- bismuthinite (Bi₂S₃), F-on-S substitution, site 4c at 0.21 0.25 0.31: DD-RSH-CAM (remark: further charges may be stable) ε(+/-) − Ev 1.91 eV, Ec − ε(+/-) 0.02 eV
- TbTaO4 (C2/c), N on O's site, site 8f at 0.24 0.47 0.21: r2SCAN with HSE06 band edges (remark: 4f levels left out) ε(3+/2+) − Ev 0.93 eV, Ec − ε(3+/2+) 4.78 eV, ε(0/-) − Ev 1.90 eV, Ec − ε(0/-) 3.81 eV
- chalcopyrite CuGaTe₂ (I4̄2d), interstitial Te: r2SCAN+rVV10 with HSE06 band edges ε(+/0) − Ev 0.25 eV, Ec − ε(+/0) 1.15 eV
- RbCdCl₃ (Pnma), Rb-on-Cd antisite defect: HSE06 hybrid DFT ε(0/-) − Ev 0.97 eV, Ec − ε(0/-) 4.15 eV
- HfZrO4 (Pc), Al on Zr's site next to La on Hf's site, an ordered alloy: HSE06 hybrid DFT (remark: the host may rearrange around Al_Zr–La_Hf(0)) ε(0/2-) − Ev 1.53 eV, Ec − ε(0/2-) 4.06 eV
- LaZn₃As₃ (Pnma), vacant La site: r2SCAN with HSE06 band edges ε(0/-) − Ev 0.01 eV, Ec − ε(0/-) 0.44 eV, ε(-/2-) − Ev 0.03 eV, Ec − ε(-/2-) 0.42 eV, ε(2-/3-) − Ev 0.06 eV, Ec − ε(2-/3-) 0.38 eV
- wolframite-type ScTaO₄ (P2/c), interstitial O: r2SCAN with HSE06 band edges ε(0/2-) − Ev 2.58 eV, Ec − ε(0/2-) 3.23 eV
- AgZnGaTe3 (Cm), Zn on Ag's site: r2SCAN+rVV10 with HSE06 band edges ε(+/0) − Ev 0.96 eV, Ec − ε(+/0) 0.01 eV
- AgZnPO₄ (P2₁/c), vacant Zn site: HSE06 hybrid DFT (remark: further charges may be stable) ε(-/2-) − Ev 1.57 eV, Ec − ε(-/2-) 2.02 eV
- Pb₂(SO₄)F₂ (C2/c), H interstitial: DD-RSH-CAM ε(+/-) − Ev 4.25 eV, Ec − ε(+/-) 2.26 eV
- Au₂O(SeO₃)₂ (Pba2), Li interstitial: DD-RSH-CAM (remark: further charges may be stable) ε(+/0) − Ev 2.98 eV, Ec − ε(+/0) 1.17 eV
- zinc-blende BeSe (F-43m), Cu on Be's site: HSE06 hybrid DFT (remark: further charges may be stable) ε(0/-) − Ev 1.11 eV, Ec − ε(0/-) 2.39 eV
- chalcopyrite CuGaS₂, vacant Cu site: HSE06 hybrid DFT ε(0/-) − Ev 0.09 eV, Ec − ε(0/-) 2.05 eV
- Zn₂OS (I4̄2d), vacant S site: HSE06 hybrid DFT (remark: further charges may be stable) ε(2+/0) − Ev 1.87 eV, Ec − ε(2+/0) 0.69 eV
- chalcopyrite BeGeP₂, Al-on-Ge substitution: r2SCAN with HSE06 band edges ε(0/-) − Ev 0.06 eV, Ec − ε(0/-) 1.56 eV
- příbramite (CuSbSe₂), interstitial Se: DD-RSH-CAM ε(+/0) − Ev 0.44 eV, Ec − ε(+/0) 0.87 eV, ε(0/2-) − Ev 1.16 eV, Ec − ε(0/2-) 0.15 eV
- Ga4GeSb2Te (I-42m), C on Sb's site: HSE06 hybrid DFT ε(0/-) − Ev 0.01 eV, Ec − ε(0/-) 0.90 eV
- Zr₂ON₂ (P1), H interstitial: HSE06 hybrid DFT ε(+/-) − Ev 2.08 eV, Ec − ε(+/-) 0.57 eV
- zinc-blende Si₀.₅Ge₀.₅, complex of a P-on-Si substitution and a vacant Si site, an ordered alloy: HSE06 hybrid DFT (remark: P_Si–v_Si(+1) can rearrange into a lower defect; P_Si–v_Si can rearrange into a lower defect; at or just beyond a band edge in HSE06) ε(2+/+) − Ev -0.08 eV, Ec − ε(2+/+) 1.18 eV
- Li₃DySb₂ (P3̄m1), Dy-on-Li antisite defect, site 1a at 0 0 0: r2SCAN with HSE06 band edges (remark: further charges may be stable; 4f levels left out) ε(2+/+) − Ev 0.10 eV, Ec − ε(2+/+) 0.03 eV, ε(+/0) − Ev 0.12 eV, Ec − ε(+/0) 0.01 eV
- La₂WO₆ (Pmn2₁), vacant W site: HSE06 hybrid DFT ε(4-/6-) − Ev 3.05 eV, Ec − ε(4-/6-) 1.29 eV
- CuBSe2 (Pna21), B vacancy: r2SCAN with HSE06 band edges ε(0/-) − Ev 0.16 eV, Ec − ε(0/-) 2.45 eV, ε(-/2-) − Ev 0.52 eV, Ec − ε(-/2-) 2.08 eV, ε(2-/3-) − Ev 0.96 eV, Ec − ε(2-/3-) 1.65 eV
- K₂Zn(H₂P₂O₇)₂·2H₂O (P1̄), interstitial O: HSE06 hybrid DFT ε(-/2-) − Ev 3.23 eV, Ec − ε(-/2-) 3.90 eV
- BaLaAuTeSe₂ (Cmcm), Sr-on-Au substitution: r2SCAN+rVV10 with HSE06 band edges ε(+/0) − Ev 1.73 eV, Ec − ε(+/0) 0.04 eV
- Ca₄NiO₆ (R3̄c), Nd-on-Ca substitution, site 18e at 0.37 0 0.25: HSE06 hybrid DFT (remark: further charges may be stable; 4f levels left out) ε(+/0) − Ev 1.62 eV, Ec − ε(+/0) 1.42 eV
- fergusonite YNbO₄ (C2/c), interstitial Nb: DD-RSH-CAM ε(0/-) − Ev 5.04 eV, Ec − ε(0/-) 1.35 eV
- Cu₂HgSiSe₃S (Cm), P-on-Si substitution: HSE06 hybrid DFT ε(+/0) − Ev 1.08 eV, Ec − ε(+/0) 0.00 eV
- InSiTe (R3̄m), vacant Te site: r2SCAN+rVV10 with HSE06 band edges ε(0/-) − Ev 0.81 eV, Ec − ε(0/-) 0.09 eV
- zinc-blende GaAs (F4̄3m), complex of an O-on-As substitution and a Si-on-Ga substitution: HSE06 hybrid DFT (remark: O_As–Si_Ga(-2) has rearranged away from the named sites) ε(0/2-) − Ev 1.22 eV, Ec − ε(0/2-) 0.13 eV
- zinc-blende CdTe, interstitial Cd: DD-RSH-CAM (remark: further charges may be stable) ε(2+/+) − Ev 1.61 eV, Ec − ε(2+/+) 0.36 eV, ε(+/0) − Ev 1.71 eV, Ec − ε(+/0) 0.26 eV
- Ca2Bi2Se5 (P-3m1), Sn on Bi's site: HSE06 hybrid DFT ε(+/0) − Ev 0.58 eV, Ec − ε(+/0) 0.86 eV, ε(0/-) − Ev 0.62 eV, Ec − ε(0/-) 0.82 eV
- ordered Mg₀.₅Hg₀.₂₅Zn₀.₂₅S (I4̄2m), Li-on-Mg substitution: r2SCAN with HSE06 band edges (remark: further charges may be stable) ε(+/-) − Ev 0.66 eV, Ec − ε(+/-) 2.13 eV